Simulation summary

a C dangling bond (backed by three C, a C on a Si site of the top layer) with added NH2 near the interface of SiO2 on the polar faces of 4H-SiC (model 4), 1.1 Å into the 4H-SiC from interface 1, the Si face, (0001), of 4H-SiC against SiO2 by TASK (remark: one site in one model; a lower structure may be missing; the defect moves or rebonds away from this site; its depth differs with its charge; the same calculation in HSE06 missed its lab check) => (+1/0) charge transition level above the VBM of 4H-SiC 0.30 eV